Computed values

- CHCOH adsorbed on Ru(10-15): r2SCAN+rVV10//rev-vdW-DF2 (remark: the same calculation in rev-vdW-DF2 missed its lab check) adsorption energy (negative if bound) -4.18 eV, formation energy (against CH4(g), H2O(g) and H2(g)) 1.81 eV
- HCl on the α-cristobalite SiO2(101) facet with 4.9 Si–CH3 moieties per nm², associative (non-dissociative) adsorption at 0.61 nm⁻²: CCSD(T)-corrected RPA+rSE//r2SCAN+rVV10 (remark: not checked against measurements) adsorption energy (negative if bound) -0.28 eV
- HF precursor or reactant on a fluorinated hexagonal wurtzite ZnO(10-10) surface with 11.9 fluorine atoms per nm², associative (non-dissociative) adsorption at 0.75 nm⁻²: ωB97M-V//r2SCAN+rVV10 (remark: not checked against measurements; the surface is metastable, as it has a lower form; at best metastable, as a reacted form is lower in r2SCAN+rVV10) adsorption energy (negative if bound) -0.53 eV
- HF adsorbed on TiN(111), with a full layer of O in the places of the next N, and H on one O in three, coverage 1.08 per nm², intact: rev-vdW-DF2 (remark: not checked against measurements; an idealized termination) adsorption energy (negative if bound) -0.62 eV
- MoCl5 adsorbed on O-precovered Mo(321) with 10.8 O atoms per nm², cell cross-section 1.11 nm^2: optB88-vdW//rev-vdW-DF2 (remark: the same calculation in rev-vdW-DF2 missed its lab check on clean surfaces; the layer rearranges into a higher form than its reference, and a lower one may exist; an adsorbed state may be short-lived; it may split as it lands) adsorption energy (negative if bound) -3.21 eV, change in adsorption energy from the clean surface (positive if weaker) 3.69 eV
- PH3 adsorbed on Si(111) with monolayer CH3 termination of the top Si atoms, associative (non-dissociative) adsorption at 0.87 nm⁻²: rev-vdW-DF2//r2SCAN+rVV10 (remark: not checked against measurements) adsorption energy (negative if bound) -0.14 eV
- CH3 adsorbed on Rh(111) already carrying 4.0 CH adsorbates per square nanometre, cell cross-section 1.01 nm^2: optB88-vdW//rev-vdW-DF2 (remark: the same calculation in rev-vdW-DF2 missed its lab check on clean surfaces) adsorption energy (negative if bound) -2.04 eV, change in adsorption energy from the clean surface (positive if weaker) -0.05 eV
- clean anatase TiO2(101) with adsorbed C2H4, associative (non-dissociative) adsorption at 0.86 nm⁻²: HSE06-D3//r2SCAN+rVV10 adsorption energy (negative if bound) -0.63 eV
- Al(CH3CH(CH2)CH3)2(Me-amd) adsorbed on Al/Sc-terminated Al3Sc(111), Me-amd: N,N'-dimethylacetamidinate: RPBE//rev-vdW-DF2 (remark: the same calculation in rev-vdW-DF2 missed its lab check) adsorption energy (negative if bound) 0.52 eV, formation energy (against Al(s), CH4(g), NH3(g) and H2(g)) 11.35 eV
- Co/Si-terminated CoSi(100) with adsorbed NO: r2SCAN+rVV10//rev-vdW-DF2 (remark: the same calculation in rev-vdW-DF2 missed its lab check; the slab's lower magnetic state isn't used) adsorption energy (negative if bound) -2.53 eV, formation energy (against NH3(g), H2O(g) and H2(g)) 1.93 eV
- Al(CH3)3(ads) on Al3Ta(110) with Al termination: r2SCAN+rVV10//rev-vdW-DF2 (remark: the same calculation in rev-vdW-DF2 missed its lab check; some starts fell apart, so it may be short-lived) adsorption energy (negative if bound) -1.39 eV, formation energy (against Al(s), CH4(g) and H2(g)) 0.79 eV
- TaCl5 on 2×1-reconstructed Si0.5Ge0.5(100) with both atoms of each dimer capped by one H, associative (non-dissociative) adsorption at 0.82 nm⁻²: r2SCAN+rVV10 (remark: not checked against measurements; one random arrangement of the alloy) adsorption energy (negative if bound) -0.81 eV